Calculated properties

Formula; Space group; System; Method; Remark; Smallest-magnitude principal value of the ²⁹Si hyperfine tensor [MHz]; Middle principal silicon-29 HFC value by magnitude [MHz]; ²⁹Si HF tensor principal value Aii (largest in magnitude) [MHz]
beta-silicon nitride; No. 176; complex of phosphorus on the silicon site and carbon on the silicon site (P(Si)–C(Si)), charge 0, spin 1/2, about C1 symmetry, nucleus: Si with 4 N at 1.72 to 1.74 Å, 2.52 Å from the atom with the most spin; DFT-HSE06; the isotropic part lacks core polarization; -67.0; -67.1; -78.6
4H-silicon carbide; No. 186; complex of a vacant silicon site and chlorine on the carbon site (Va(Si)–Cl(C)), 4H polytype, charge +1, spin 1, on the hexagonal site of Si and the quasi-cubic site of C, about Cs symmetry, nucleus: Si with 4 C at 1.83 to 1.91 Å, 1.83 Å from the atom with the most spin, mean of 2 alike; DFT-HSE06; the isotropic part lacks core polarization; 13.6; 13.8; 14.0